Formula, Space group, Theory, V/N [Å^3/atom]
HgPbF6, R-3, PBEsol, 16.7
TaMnCoGa, F-43m, SG4, 12.7